First-principles data

1. gaseous ZnEt(OMe), name: ethyl(methoxo)zinc: ωB97M-V//ωB97X-D3(BJ) (remark: the ion is at best metastable) Zn 4s AO contribution to the excess-electron MO (optimized anion) 40 %, C 2p AO contribution to the excess-electron MO (optimized anion) 11 %, C 2s AO contribution to the excess-electron MO (optimized anion) 5 %, O 2p AO contribution to the excess-electron MO (optimized anion) 5 %, fraction of the relaxed anion's excess-electron orbital outside the occupied free-atom shells 34 %, r_rms of the extra electron's orbital in the relaxed anion 2.5 angstrom
2. gaseous ZnH(OSiMe3), name: hydrido(trimethylsiloxo)zinc: ωB97M-V//ωB97X-D3(BJ) Zn 4s AO contribution to the excess-electron MO (optimized anion) 43 %, H 1s AO contribution to the excess-electron MO (optimized anion) 21 %, fraction of the relaxed anion's excess-electron orbital outside the occupied free-atom shells 30 %, r_rms of the extra electron's orbital in the relaxed anion 2.1 angstrom
3. gaseous Zn(nPr), name: propylzinc: ωB97M-V//ωB97X-D3(BJ) Zn 4s AO contribution to the excess-electron MO (optimized anion) 46 %, C 2p AO contribution to the excess-electron MO (optimized anion) 28 %, C 2s AO contribution to the excess-electron MO (optimized anion) 7 %, fraction of the relaxed anion's excess-electron orbital outside the occupied free-atom shells 17 %, r_rms of the extra electron's orbital in the relaxed anion 2.5 angstrom
4. gaseous ZnMe(OtBu), name: (tert-butoxo)(methyl)zinc: ωB97M-V//ωB97X-D3(BJ) (remark: the ion is at best metastable) Zn 4s AO contribution to the excess-electron MO (optimized anion) 44 %, C 2p AO contribution to the excess-electron MO (optimized anion) 11 %, C 2s AO contribution to the excess-electron MO (optimized anion) 5 %, fraction of the relaxed anion's excess-electron orbital outside the occupied free-atom shells 34 %, r_rms of the extra electron's orbital in the relaxed anion 2.5 angstrom
5. gaseous ZnH(OMe), name: hydrido(methoxo)zinc: ωB97M-V//ωB97X-D3(BJ) (remark: the ion is at best metastable) Zn 4s AO contribution to the excess-electron MO (optimized anion) 37 %, H 1s AO contribution to the excess-electron MO (optimized anion) 19 %, O 2p AO contribution to the excess-electron MO (optimized anion) 6 %, fraction of the relaxed anion's excess-electron orbital outside the occupied free-atom shells 37 %, r_rms of the extra electron's orbital in the relaxed anion 2.3 angstrom
6. gaseous ZnMe(NHtBu), name: (tert-butylamido)(methyl)zinc: ωB97M-V//ωB97X-D3(BJ) (remark: the ion is at best metastable) Zn 4s AO contribution to the excess-electron MO (optimized anion) 34 %, C 2p AO contribution to the excess-electron MO (optimized anion) 8 %, C 2s AO contribution to the excess-electron MO (optimized anion) 4 %, fraction of the relaxed anion's excess-electron orbital outside the occupied free-atom shells 46 %, r_rms of the extra electron's orbital in the relaxed anion 2.9 angstrom
7. gaseous ZnCl2(PMe3), name: dichloro(trimethylphosphine)zinc: ωB97M-V//ωB97X-D3(BJ) Zn 4s AO contribution to the excess-electron MO (optimized anion) 52 %, Cl 3p AO contribution to the excess-electron MO (optimized anion) 13 %, P 3p AO contribution to the excess-electron MO (optimized anion) 5 %, fraction of the relaxed anion's excess-electron orbital outside the occupied free-atom shells 22 %, r_rms of the extra electron's orbital in the relaxed anion 2.2 angstrom
8. gaseous ZnMe(CF3), name: methyl(trifluoromethyl)zinc: ωB97M-V//ωB97X-D3(BJ) Zn 4s AO contribution to the excess-electron MO (optimized anion) 41 %, C 2p AO contribution to the excess-electron MO (optimized anion) 14 %, C 2s AO contribution to the excess-electron MO (optimized anion) 9 %, fraction of the relaxed anion's excess-electron orbital outside the occupied free-atom shells 34 %, r_rms of the extra electron's orbital in the relaxed anion 2.3 angstrom
9. gaseous ZnCl2(SMe2), name: dichloro(dimethyl sulfide)zinc: ωB97M-V//ωB97X-D3(BJ) Zn 4s AO contribution to the excess-electron MO (optimized anion) 54 %, Cl 3p AO contribution to the excess-electron MO (optimized anion) 17 %, S 3p AO contribution to the excess-electron MO (optimized anion) 4 %, fraction of the relaxed anion's excess-electron orbital outside the occupied free-atom shells 20 %, r_rms of the extra electron's orbital in the relaxed anion 2.2 angstrom
10. gaseous ZnMeF, name: fluoro(methyl)zinc: ωB97M-V//ωB97X-D3(BJ) (remark: the ion is at best metastable) Zn 4s AO contribution to the excess-electron MO (optimized anion) 45 %, C 2p AO contribution to the excess-electron MO (optimized anion) 12 %, C 2s AO contribution to the excess-electron MO (optimized anion) 5 %, fraction of the relaxed anion's excess-electron orbital outside the occupied free-atom shells 31 %, r_rms of the extra electron's orbital in the relaxed anion 2.5 angstrom
11. gaseous Zn(OtBu)2, name: bis(tert-butoxo)zinc: ωB97M-V//ωB97X-D3(BJ) Zn 4s AO contribution to the excess-electron MO (optimized anion) 54 %, O 2p AO contribution to the excess-electron MO (optimized anion) 15 %, fraction of the relaxed anion's excess-electron orbital outside the occupied free-atom shells 22 %, r_rms of the extra electron's orbital in the relaxed anion 2.1 angstrom
12. gaseous ZnFBr, name: bromofluorozinc: ωB97M-V//ωB97X-D3(BJ) Zn 4s AO contribution to the excess-electron MO (optimized anion) 57 %, Br 4p AO contribution to the excess-electron MO (optimized anion) 15 %, F 2p AO contribution to the excess-electron MO (optimized anion) 6 %, fraction of the relaxed anion's excess-electron orbital outside the occupied free-atom shells 18 %, r_rms of the extra electron's orbital in the relaxed anion 2.1 angstrom
13. gaseous ZnMeI, name: iodo(methyl)zinc: ωB97M-V//ωB97X-D3(BJ) Zn 4s AO contribution to the excess-electron MO (optimized anion) 46 %, C 2p AO contribution to the excess-electron MO (optimized anion) 13 %, I 5p AO contribution to the excess-electron MO (optimized anion) 10 %, C 2s AO contribution to the excess-electron MO (optimized anion) 4 %, fraction of the relaxed anion's excess-electron orbital outside the occupied free-atom shells 24 %, r_rms of the extra electron's orbital in the relaxed anion 2.4 angstrom
14. gaseous ZnCl(Me-amd), name: chloro(N,N'-dimethylacetamidinato)zinc: ωB97M-V//ωB97X-D3(BJ) Zn 4s AO contribution to the excess-electron MO (optimized anion) 53 %, Cl 3p AO contribution to the excess-electron MO (optimized anion) 8 %, N 2p AO contribution to the excess-electron MO (optimized anion) 8 %, fraction of the relaxed anion's excess-electron orbital outside the occupied free-atom shells 25 %, r_rms of the extra electron's orbital in the relaxed anion 2.2 angstrom
15. gaseous ZnEtPh, name: ethyl(phenyl)zinc: ωB97M-V//ωB97X-D3(BJ) (remark: the ion is at best metastable) Zn 4s AO contribution to the excess-electron MO (optimized anion) 36 %, C 2p AO contribution to the excess-electron MO (optimized anion) 14 %, C 2s AO contribution to the excess-electron MO (optimized anion) 8 %, fraction of the relaxed anion's excess-electron orbital outside the occupied free-atom shells 40 %, r_rms of the extra electron's orbital in the relaxed anion 2.6 angstrom
16. gaseous ZnCl(dmp), name: chloro(3-dimethylaminopropyl)zinc: ωB97M-V//ωB97X-D3(BJ) (remark: the ion is at best metastable) Zn 4s AO contribution to the excess-electron MO (optimized anion) 44 %, C 2p AO contribution to the excess-electron MO (optimized anion) 11 %, Cl 3p AO contribution to the excess-electron MO (optimized anion) 5 %, C 2s AO contribution to the excess-electron MO (optimized anion) 5 %, fraction of the relaxed anion's excess-electron orbital outside the occupied free-atom shells 31 %, r_rms of the extra electron's orbital in the relaxed anion 2.4 angstrom